Simulation summary

A-type La2O3, Co_i; hybrid DFT (HSE06); distance from the Co atom to its nearest neighbour, O (charge -1) 1.82 Å; distance from the Co atom to its nearest neighbour, O (charge -3) 2.01 Å